We ran HSE06 on r2SCAN geometries on an O atom (neighbours Zn at 1.98 Å (which has 4 O), In at 2.05 Å (5 O), In at 2.05 Å (2 O); 3.23 Å from the defect) at an O vacancy holding one H (charge 0; as H on metal; the missing O was bonded to 2 In and 1 Ga; nearest metals Ga at 1.8 Å, In at 2.0 Å, In at 3.0 Å, Zn at 3.1 Å and In at 3.8 Å) in amorphous InGaZnO₄ with a low mass density of 4.75 g cm⁻³ (remark: not checked against measurements; a learned potential made the glass; this form is never the stable one in HSE06) and found that its isotropic ¹⁷O hyperfine coupling is -52.9 MHz, its principal ¹⁷O hyperfine value (smallest in size) is -31.8 MHz, its principal ¹⁷O hyperfine value (middle in size) is -33.4 MHz and its principal ¹⁷O hyperfine value (largest in size) is -93.6 MHz.
We ran DFT (r2SCAN) on Hᵢ migration in NbN [P6̄m2] (at the highest saddle for diffusion along [001], H next to 1 N) (remark: rough, from a coarse k-mesh) and found that its relaxation volume is 2.9 Å³.
We ran DD-PBE0 on HSE06 geometries on the H-N pair (Hᵢ–N_O) in sinoite (Si₂N₂O) (charge -1, spin 1/2, about Cs symmetry, nucleus: Si with 1 O at 1.63 Å and 3 N at 1.71 to 1.73 Å, 3.02 Å from the atom with the most spin, mean of 2 alike) (remark: this charge is never the stable one) and found that its net spin on the atom (in its Voronoi cell) is 0.015 electrons.
When the gas-phase dissociative electron attachment e⁻ + RuO2F2 → RuOF2⁻ + O is calculated with ωB97M-V//ωB97X-D3(BJ) (remark: not checked against measurements; unsure, as CCSD(T) disagrees), the thermochemical threshold energy at 0 K is 0.57 eV.
We ran DFT (r2SCAN) on one extra H2O molecule (intact or dissociated into two OH groups) in amorphous In-Ga-Zn-O (In:Ga:Zn = 2:1:1) (charge 0, as two hydroxyls, with O bonded to Ga at 1.99 Å, In at 2.17 Å, In at 2.49 Å, and O bonded to In at 2.04 Å, In at 2.15 Å) (remark: a learned potential made the glass) and found that its highest harmonic wavenumber of the defect's atoms, with the host held is 3414 cm-1 and its mean Bader charge of that O is -1.31 e.
When the pre-reaction complex of the gas-phase ligand exchange TaBr₅ + SiH₃N(CH₃)₂ → Ta(N(CH₃)₂)Br₄ + SiH₃Br (singlet) is calculated with PBE0-D3(BJ)//ωB97X-D3(BJ) (remark: not checked against measurements), the enthalpy at 298 K relative to the separated reactants is -68.8 kJ/mol.
When the reaction O-H* + HfI4 → O-HfI3* + HI on (0001) surface of β-Si₃N₄ with 6.0 OH and 6.0 NH groups per square nanometre (1.50 nm² cell) is calculated with r2SCAN+rVV10 (remark: the slab has a lower form), the H-I distance at the transition state (a bond that the reaction forms) is 1.76 Å, the Hf-O distance at the transition state (a bond that the reaction forms) is 2.01 Å, the O-H distance at the transition state (a bond that the reaction breaks) is 1.47 Å, the Hf-I distance at the transition state (a bond that the reaction breaks) is 3.20 Å, the lower bound on the transition state's imaginary frequency is 462 cm-1 and the zero-point correction to the transition-state energy (relative to the separated reactants) is -0.17 eV.
When the reaction (Cp)* → CHCHCHCHCH* on Ru(0001) is calculated with optB88-vdW//rev-vdW-DF2 (remark: not checked against measurements), the reaction energy (each species adsorbed separately) is 0.02 eV.
When a Ga atom (bonded to 5 O at 1.83 to 2.11 Å; 2.2 Å from the defect's centre; 2.5 Å into the amorphous InGa3Zn2O8 from the interface) at an O vacancy (charge +2; 2.5 Å into the amorphous InGa3Zn2O8 from the interface) in a stack of amorphous HfO₂ film on amorphous InGa₃Zn₂O₈ is calculated with PBEsol ΔSCF on HSE06 geometries (remark: atoms' shifts narrowly missed their lab check; one small model of the interface; includes a wider rearrangement of the stack), the core-level Ga 2p binding-energy shift (relative to the mean line inside the amorphous InGa3Zn2O8 without the defect) is 0.15 eV, the initial-state part of the Ga 2p shift (relative to the mean line inside the amorphous InGa3Zn2O8 without the defect) is 0.17 eV and the final-state (screening) part of the Ga 2p shift (relative to the mean line inside the amorphous InGa3Zn2O8 without the defect) is -0.02 eV.
When a Zn atom (bonded to 4 O; 3.76 Å from the defect) at an O vacancy holding one H (charge +1; as H on metal; the missing O was bonded to 1 Ga and 3 Zn; nearest metals Ga at 1.7 Å, Zn at 1.9 Å, Zn at 2.5 Å, Zn at 2.6 Å and Zn at 3.2 Å) in amorphous In-Ga-Zn-O (In:Ga:Zn = 1:1:4) is calculated with DFT (r2SCAN) (remark: such values missed their lab check; a learned potential made the glass; includes a lasting rearrangement of the glass), the quadrupole coupling C_Q of ⁶⁷Zn is 26.3 MHz and the field-gradient asymmetry η is 0.18.
We ran HSE06-D3(BJ)//r2SCAN+rVV10 on the ligand transfer F* + SiHCl(CH3)2 → Cl* + SiHF(CH3)2, which hands Cl to a top Zr atom (originally bonded to 5 F and 3 O) on fluorinated monoclinic ZrO₂(1̄11) surface at a F coverage of 18.0 nm⁻² (1.33 nm² cell) (remark: not checked against measurements; includes a rearrangement after desorption; the ligand ends on another atom; the starting site has a lower form; the surface is metastable, as it has a lower form) and found that its desorption energy of the gaseous product is -0.35 eV.
When an O atom (bonded to 3 Ga; 2.71 Å from the defect) at an O vacancy holding one H (charge -1; as H on metal; the missing O was bonded to 2 Ga and 1 Zn; nearest metals Zn at 1.2 Å, Ga at 1.8 Å, Ga at 2.2 Å, Zn at 3.1 Å and Zn at 3.6 Å) in amorphous In-Ga-Zn-O (In:Ga:Zn = 1:3:2) is calculated with DFT (r2SCAN) (remark: such values missed their lab check; a learned potential made the glass; metals trap two of the electrons, and in HSE06 such forms are almost never as stable as charge +1; includes a lasting rearrangement of the glass), the quadrupole coupling C_Q of ¹⁷O is 5.61 MHz and the field-gradient asymmetry η is 0.33.
We ran rev-vdW-DF2//r2SCAN+rVV10 on tetrakis(dimethylamido)hafnium adsorbed on a full inhibitor layer of butanoic acid (bound by nPrCOOH + OH* → C4H7O2* + H2O; 3.4 per nm²) on amorphous SiO2 with 4.1 OH per nm² (1.45 nm² cell) (remark: not checked against measurements; one patch of a glass that a learned potential made; the slab has a lower form) and found that its molecular adsorption energy (negative if bound) is -0.75 eV.
When one Ne atom on free-standing monolayer 1H-WS2 with two S vacancies, one in each face and as close as they can be is calculated with HSE06-D3(BJ) on r2SCAN+rVV10 geometries (remark: r2SCAN+rVV10 missed its lab check on the few such cases measured; bonds of the sheet break open; new bonds form within the sheet; partly strain, at r2SCAN+rVV10's lattice constant), the energy relative to the free gas (at the transition state for passing through) is 6.61 eV and the barrier to pass through the sheet from its physisorption well is 6.66 eV.
We ran transition-state theory on PBEsol with r2SCAN+rVV10's prefactor on an individual W atom on the (110) surface of Mo (remark: the same calculation in r2SCAN+rVV10 missed its lab check on barriers) and found that its rate per path of hopping in the easiest direction (25 °C) is 1.4 s⁻¹, its rate per path of hopping in the easiest direction (100 °C) is 370 s⁻¹, its rate per path of hopping in the easiest direction (250 °C) is 210000 s⁻¹ and its rate per path of hopping in the easiest direction (400 °C) is 7.1e+06 s⁻¹.
We ran PBE0-D3(BJ)/SMD//B3LYP-D4 on ethylenediamine-mediated hydrolysis of the Si–O linkage in the SiO₂ model compound Si(OSiH₃)F₂-OSiH₃ under aqueous conditions (3 further explicit waters, etchant at 1 mol/L, associative path) (remark: this method missed its lab check) and found that its Gibbs energy of the fourth transition state relative to the separated reactants (Si-O breaks, 25 °C) is 15.9 kJ/mol and its Gibbs energy of the product complex relative to the separated reactants (25 °C) is -15.0 kJ/mol.
When Al(C2H5)2(CH3) adsorbed on Al-terminated Al3Ti(110) is calculated with detailed balance with unit sticking on rev-vdW-DF2 (remark: this method missed its lab check on binding energies; some starts fell apart, so it may be short-lived), the log10 of the desorption rate constant in s⁻¹ (200 °C) is 8.0, the log10 of the desorption rate constant in s⁻¹ (300 °C) is 9.9 and the log10 of the desorption rate constant in s⁻¹ (400 °C) is 11.1.
When the aqueous cleavage of the Si-O bond of SiF2-O in the ring SiF2O(SiH2O)3 (a cluster model of SiO2) by HF2⁻ (3 further explicit waters, etchant at 1 mol/L, associative path) is calculated with r2SCAN-D4/SMD//B3LYP-D4 (remark: this method missed its lab check), the Gibbs energy barrier at 25 °C (largest rise from the reactants or any minimum reached first) is 21.1 kJ/mol and the log10 of the Eyring rate per bond in s⁻¹ (25 °C, 1 mol/L of etchant) is 9.1.
We ran DFT-PBEsol on N-site H (HN) in hexagonal InN (charge +2) (remark: the host's gap nearly or wholly closes in this functional; rough, as an atom is too loosely held to be harmonic) and found that its stretching force constant between H and In (the 3 nearest In) is -0.7 eV/Å² and its stretching force constant between H and In (the 4th nearest In) is -0.8 eV/Å².
We ran PBE0-D3(BJ) on the gas-phase reaction Al(MeCp)Cl2 → AlHCl2 + cyclo[C(CH2)CHCHCHCH] (remark: not checked against measurements) and found that its reaction enthalpy at 298 K is 222.0 kJ/mol and its reaction entropy at 298 K and 1 bar is 166 J/(mol K).
When gaseous RhMeF2 (name: difluoro(methyl)rhodium) is calculated with binary-encounter-Bethe (BEB) theory on Hartree-Fock orbitals with an ωB97M-V threshold (remark: not checked against measurements; Hartree-Fock's electronic state may differ from DFT's), the total electron-impact ionization cross section at 100 eV is 9.02 Å², the total electron-impact ionization cross section at 200 eV is 7.98 Å², the total electron-impact ionization cross section at 500 eV is 5.13 Å² and the total electron-impact ionization cross section at 1000 eV is 3.23 Å².
When solid Zn(C10H18NO)2 (C10H18NO has SMILES CCC(CC)N=C(C)C=C(C)[O-]) (molecular crystal, space group P21/c, 4 formula units per primitive cell) is calculated with PBE0-D4//rev-vdW-DF2 (remark: the same calculation in rev-vdW-DF2 missed its lab check on differences between like compounds), the static sublimation energy (no vibrations) is 118.4 kJ/mol, the sublimation enthalpy at 298 K (estimated as the static energy minus 2RT) is 113.4 kJ/mol and the D4 dispersion part of the static sublimation energy is 136.1 kJ/mol.
When an isolated Co adatom on 2 ML of pseudomorphic Co on Cu(100) is calculated with DFT-PBEsol (remark: not checked against measurements; the added element's arrangement is assumed), the hopping diffusion barrier in the easiest direction is 0.798 eV and the barrier for exchange with a surface atom is 0.803 eV.
We ran HSE06+D3(BJ)//r2SCAN+rVV10 on Ru_4 cluster on 1L-MoS₂ (lowest form found, unreacted with the surface) (remark: the same calculation in r2SCAN+rVV10 missed its lab check) and found that its binding energy per atom against isolated adatoms (positive if bound) is 0.75 eV and its binding energy per atom against free atoms (positive if bound) is 3.45 eV.